First-principles data

Oxygen-vacancy-assisted migration of oxygen-site sulfur in quartz-type germanium dioxide (path: the lowest for long-range travel along one line, charge +2) was studied in r2SCAN meta-GGA (remark: a rival form or path lies close; depends on the cell's size; not checked against measurements), where its migration volume (positive if pressure raises the barrier) equals -8.7 Å3, its biaxial strain sensitivity of the activation energy for migration, (001) plane, tension positive equals -28 meV/%, its smallest signed change in migration barrier per unit tensile strain over all orientations, uniaxial stress along [100] equals -103 meV/% and its highest change in migration barrier per unit tensile strain over all orientations, uniaxial stress along [100] equals 63 meV/%.
Diffusion of interstitial silver in bixbyite yttrium oxide (path: the lowest for long-range travel, charge +1) was studied in r2SCAN meta-GGA (remark: a rival form or path lies close; not checked against measurements), where its migration volume (positive if pressure raises the barrier) equals 1.6 Å3, its dE_m/dε for in-plane biaxial strain, (001) plane (ε > 0 in tension, min. over orientations) equals -54 meV/%, its highest slope of migration energy vs. tensile biaxial strain in the (001) plane among hop orientations equals 22 meV/%, its smallest signed change in migration barrier per unit tensile strain over all orientations, uniaxial stress along [110] equals -73 meV/% and its highest change in migration barrier per unit tensile strain over all orientations, uniaxial stress along [110] equals 53 meV/%.
Pt migration by the interstitial mechanism in hexagonal La2O3 (P-3m1) (path: the lowest for long-range travel within one plane, charge 0) was studied in HSE06 hybrid DFT (remark: a rival form or path lies close; not checked against measurements), where its migration volume (positive if pressure raises the barrier) equals -3.1 Å3, its biaxial strain sensitivity of the activation energy for migration, (001) plane, tension positive equals 36 meV/%, its smallest signed change in migration barrier per unit tensile strain over all orientations, uniaxial stress along [100] equals -33 meV/% and its highest change in migration barrier per unit tensile strain over all orientations, uniaxial stress along [100] equals 45 meV/%.
Within HSE06 hybrid DFT, scandium-vacancy-assisted migration of scandium-site magnesium in cubic scandium oxide (path: the lowest for long-range travel, charge -4) (remark: the pair may not be bound; a rival form or path lies close; not checked against measurements) is found to have a migration volume (positive if pressure raises the barrier) of 3.6 Å3, a dE_m/dε for in-plane biaxial strain, (001) plane (ε > 0 in tension, min. over orientations) of -181 meV/%, a highest slope of migration energy vs. tensile biaxial strain in the (001) plane among hop orientations of 86 meV/%, a smallest signed change in migration barrier per unit tensile strain over all orientations, uniaxial stress along [110] of -95 meV/% and a highest change in migration barrier per unit tensile strain over all orientations, uniaxial stress along [110] of 56 meV/%.
Diffusion of interstitial platinum in wurtzite beryllium oxide (P6<sub>3</sub>mc) (path: the lowest for long-range travel within one plane, charge 0) was studied in HSE06 hybrid DFT (remark: a rival form or path lies close; not checked against measurements), where its migration volume (positive if pressure raises the barrier) equals -0.7 Å3, its biaxial strain sensitivity of the activation energy for migration, (001) plane, tension positive equals 89 meV/%, its smallest signed change in migration barrier per unit tensile strain over all orientations, uniaxial stress along [100] equals 13 meV/% and its highest change in migration barrier per unit tensile strain over all orientations, uniaxial stress along [100] equals 49 meV/%.
Within r2SCAN meta-GGA, Zr migration by the vacancy mechanism in zinc-blende InP (F-43m) (path: the lowest for long-range travel, on In's site, paired with a vacancy of In, charge -2) (remark: this method missed its lab check) is found to have a migration volume (positive if pressure raises the barrier) of 1.1 Å3, a dE_m/dε for in-plane biaxial strain, (001) plane (ε > 0 in tension, min. over orientations) of -56 meV/%, a highest slope of migration energy vs. tensile biaxial strain in the (001) plane among hop orientations of 66 meV/%, a smallest signed change in migration barrier per unit tensile strain over all orientations, uniaxial stress along [110] of -34 meV/% and a highest change in migration barrier per unit tensile strain over all orientations, uniaxial stress along [110] of 54 meV/%.
Within DFT (PBEsol), tantalum-vacancy-assisted migration of tantalum-site chromium in tantalum (Ta) (Im-3m) (path: the lowest for long-range travel) (remark: this method missed its lab check) is found to have a migration volume (positive if pressure raises the barrier) of 2.5 Å3, a dE_m/dε for in-plane biaxial strain, (110) plane (ε > 0 in tension, min. over orientations) of -37 meV/%, a highest slope of migration energy vs. tensile biaxial strain in the (110) plane among hop orientations of -25 meV/% and a dE_m/dε (uniaxial stress ∥ [100], tensile ε > 0) of -9 meV/%.
In migration by the interstitial mechanism in rhombohedral LaAlO3 (R-3c) (path: the lowest for long-range travel within one plane, charge +1) was studied in DFT (PBEsol) (remark: rough, as the host's stress is far from linear; depends on the cell's size; a rival form or path lies close; not checked against measurements), where its migration volume (positive if pressure raises the barrier) equals 5.1 Å3, its biaxial strain sensitivity of the activation energy for migration, (001) plane, tension positive equals -224 meV/%, its smallest signed change in migration barrier per unit tensile strain over all orientations, uniaxial stress along [100] equals -298 meV/% and its highest change in migration barrier per unit tensile strain over all orientations, uniaxial stress along [100] equals 128 meV/%.